InBiTe$_2$ (R$\bar{3}$m), (11$\bar{2}$0) face, film thickness 9.0 Å
functional: r²SCAN
surface energy per unit area: 0.3 J/m2

Ta4Rh (I4/m), (110) surface, 5.0 Å film
functional: MS1
remark: doubtful: it includes the strain energy of another functional's geometry
surface energy per unit area: 3.4 J/m2

Cd4Zn3SeTe6 (R3m), Bi substituting for Te (site 3 of 6), 1 in 18
functional: r²SCAN
remark: doubtful: the moment doesn't fit the electron count, so bands are partly filled on this k-mesh
total spin magnetic moment of the cell: 0.556 μ_B
max. atomic spin moment m$_s$: 0.119 μ_B

TaCu$_3$Zn$_2$ (P4/mmm), neutral vacancy on the tantalum sublattice, 24-atom supercell
functional: HSE06
DOS within ~0.4 eV of E$_F$: 0.358 states/eV per atom

CsClF6 (R-3)
functional: SevenNet-l3i5 (machine-learned potential)
formation energy: -1.3 eV/atom

V$_4$Au$_2$CN (P$\bar{3}$m1)
functional: r²SCAN-L
DOS within ~0.4 eV of E$_F$: 0.695 states/eV per atom

HfTaGe (I4/mmm)
functional: r²SCAN+rVV10
DOS within ~0.4 eV of E$_F$: 0.412 states/eV per atom

Ir$_3$CoSi$_2$ (Pmc2$_1$), neutral cobalt antisite on the iridium site (next to 8 Ir and 5 Si), 24-atom cell, chemical potentials of the pure elements
functional: r²SCAN+rVV10
remark: doubtful: it includes the strain energy of another functional's geometry
defect formation energy: 0.1 eV